Calculated properties

| formula | symmetry | case | method | remark | result |
|---|---|---|---|---|---|
| CrB-type CuZr | - | - | r2SCAN | - | N(E) within ~0.2 eV of E_F 0.856 states/eV per atom |
| Mg₂Bi | P6/mmm, #191 | - | LDA | - | mean atomic volume 25 Å³ per atom |
| Cs₂AgYCl₆ | Fm-3m, #225 | +2% (001) biaxial strain | HSE06@PBE | - | calculated electronic band gap 5.3 eV |
| CdZnW₂O₈ | P2, #3 | +1.6% strain along [001], no Poisson relaxation | PBE | - | avg. NN distance r_NN 1.911 Å; shortest center-to-vertex distance in the W coordination polyhedron 1.802 Å; longest W bond length in the first coordination shell 2.124 Å |
| GeSc₂Se₂Te₂ | I-4m2, #119 | - | r2SCAN | - | m_e* 0.37 m0 |
| GaB₃N₃As | Cm, #8 | - | rev-vdW-DF2 | - | orientationally averaged effective hole mass (harmonic average) 0.387 m0 |
| Pb₂SnHfO₆ | P4/mmm, #123 | same cell size and shape as Pb₂SnTiO₆ | PBEsol | - | avg. NN distance r_NN 2.159 Å; average distance from the Hf site to its 6 nearest neighbors 2.005 Å |
| Co₃Cu₃Sb₂ | P4mm, #99 | same cell size and shape as Co₃Au₃Sb₂ | PBEsol | - | avg. NN distance r_NN 2.641 Å; average distance from the Cu site to its 12 nearest neighbors 2.884 Å |
| HfSSe | P2₁/m, #11 | - | HSE06 | - | calculated electronic band gap 1.2 eV |
| RuGe | Pm-3m, #221 | - | PBEsol | - | mean atomic volume 13 Å³ per atom |
| ordered GaSe₀.₅S₀.₅ | P-6m2, #187 | [1-100] axis strained uniaxially by +1% | GLLB-SC | - | m_e* 0.19 m0 |
| NaAuBr₂ | R-3m, #166 | under 0.5 GPa pressure | PBEsol | doubtful | orientationally averaged effective hole mass (harmonic average) 0.889 m0 |
| CaMg₂Sb₂ | P-3m1, #164 | - | PBE | - | calculated E_g^dir 1.380 eV |
| CsCl-type CsAu | Pm-3m | -2% uniaxial strain along [110] | PET-OMAD-S (machine-learned potential) | - | strain energy per atom 1.034 meV per atom; axial stress under uniaxial loading (tensile positive) -0.453 GPa |
| BaCrSb2 | I4/mmm | - | PBE | - | net spin moment 0.0 μB/atom |
| InSb₃Te₆ | R3m, #160 | - | r²SCAN+rVV10 | doubtful | N(E) within ~0.2 eV of E_F 0.058 states/eV per atom |
| GeSiCSn | P3m1 | +2.4% uniaxial strain along [0001] | PBEsol | - | lattice parameter a 3.693 Å; c-axis length 6.322 Å; mass per unit volume 5.146 g/cm3; avg. NN distance r_NN 2.111 Å; shortest center-to-vertex distance in the Sn coordination polyhedron 2.259 Å; longest Sn bond length in the first coordination shell 2.259 Å |
| O3-NaCrO₂ | R-3m, #166 | - | PBE | - | calculated electronic band gap 1.7 eV |
| ordered FeSe₀.₅Te₀.₅ | Pmmn, #59 | [001] axis strained uniaxially by -2.4% | r2SCAN | - | net spin moment 1.1 μB/atom |
| Ge₂Sc₂Te₅ | P-3m1, #164 | P-3m1-ordered, unlike-pair fraction 14% | HSE06 | - | calculated electronic band gap 0.0 eV |
| MgZnSSe | P3m1, #156 | - | LAK | - | ΔH_f -1.2 eV/atom |
| half-Heusler ScNiBi | - | - | r2SCAN | - | mean atomic volume 20 Å³ per atom |
| CrAs₂P₂ | P2₁/c, #14 | - | PBE | - | lattice parameter a 4.910 Å; length of lattice vector b 4.958 Å; c-axis length 7.337 Å; β angle of the conventional unit cell 98.80 ° |
| Hf5N5O2 | C2/m | +1.6% biaxial strain in the (001) plane | PET-OMat-S (machine-learned potential) | - | strain energy per atom 9.834 meV per atom; avg. in-plane stress (+ = tension) 8.191 GPa |